| Compound | Method | Remark | Electron barrier [eV] | Hole barrier [eV] |
|---|---|---|---|---|
| tetragonal TaRu(110)/wurtzite-derived Mg2PN3(100) interface | r²SCAN+rVV10 with HSE06 band edges | this method failed a lab check: a barrier's change between two metals on one substrate | 2.60 | 2.55 |